Crystal	Case	Theory	Remark	Result
amorphous oxide with a metal composition of In:Ga:Zn = 1:2:1	O atom (neighbours Ga at 1.84 Å (which has 5 O), Ga at 1.85 Å (4 O), Zn at 2.16 Å (5 O), Zn at 2.44 Å (5 O)), defect-free, quenched sample 1, 1 eV broadening, energy scale calibrated to ZnO's measured peak	LAK with a full core hole on r²SCAN geometries	not checked against measurements; a learned potential made the glass	oxygen K-shell absorption cross-section σ at the spectrum's only peak 1.26 Mb
amorphous Ta2O5 surface with an OH density of 4.7 nm⁻²	bis(ethylcyclopentadienyl)ruthenium adsorbed on a full inhibitor layer of trimethoxy(propyl)silane (bound by Si(nPr)(OMe)3 + H* → SiC5H13O2* + CH4O; 1.6 per nm²), less one molecule per cell,, 1.27 nm² cell	transition-state theory on rev-vdW-DF2//r²SCAN+rVV10	not checked against measurements; one patch of a glass that a learned potential made; the slab has a lower form; with estimated vibrations	Ea(molecular desorption, 250 °C) in the Arrhenius rate law 0.90 eV; base-10 logarithm of the rate constant for desorption of the intact molecule in s⁻¹ at 150 °C 7.5; base-10 logarithm of the rate constant for desorption of the intact molecule in s⁻¹ at 250 °C 9.6; base-10 logarithm of the rate constant for desorption of the intact molecule in s⁻¹ at 350 °C 10.9